an isolated pair of neutral Mo and Pb atoms, lowest electronic state found, head-on collision, by centre-of-mass energy
functional: scalar-relativistic r²SCAN
remark: not checked against measurements
minimum approach distance at an energy of 300 eV: 0.995 Å
minimum approach distance at an energy of 1000 eV: 0.746 Å
minimum approach distance at an energy of 3000 eV: 0.544 Å

4H-SiC, Ta on the Si site, 4H, Si(k) site, q = +1, free-carrier scattering neglected, directionally averaged
functional: HSE06 (partly with r²SCAN force constants) + T-matrix and Boltzmann transport
remark: the same calculation in r2SCAN missed its lab check on dopants that give free carriers; the defect's scattering is probably a little low; from a small supercell, whose images affect the defect strongly
κ_lat(300 K) at a defect concentration of 1×10¹⁷ cm⁻³: 462 W/(m K)
k_L (300 K, defect conc. 1e18 cm⁻³): 416 W/(m K)
phonon contribution to the thermal conductivity at 300 K with 1 × 10¹⁹ defects per cm³: 302 W/(m K)
lattice thermal conductivity at 300 K for a defect concentration of 1 × 10²⁰ cm⁻³: 138 W/(m K)

amorphous InGaZnO_x (In/Ga/Zn molar ratio 4/2/3), In atom (bonded to 5 O; 3.16 Å from the defect) at an O vacancy (charge 0; the missing O was bonded to 1 In, 1 Ga and 1 Zn; nearest metals Ga at 1.5 Å, Zn at 1.6 Å, In at 2.1 Å, In at 3.2 Å and In at 3.4 Å)
functional: DFT (r2SCAN)
remark: not checked against measurements; a learned potential made the glass; with the core hole its sign may differ
initial-state In 1s core-level binding energy shift relative to the In average in the defect-free film: 0.05 eV
initial-state chemical shift of the In 1s XPS binding energy from the same atom's defect-free value: 0.07 eV

borophosphosilicate glass (Si28B6P4O75, B:P:Si = 3:2:14), reaction Si-O + NH3 → Si-NH2 + H-O of one molecule with one Si-O bond, 3 typical bonds, averaged
functional: PBE0-D3(BJ) on r²SCAN+rVV10 geometries
remark: barely checked against measurements; the glass is a bond-switching model; probably about 0.2 eV too low, to judge by coupled cluster on molecules; at some sites a higher saddle may lie on the way; at some sites it includes the molecule's move from another atom, where it may react more easily
reaction barrier measured from the molecule's most stable state beside the bond: 2.36 eV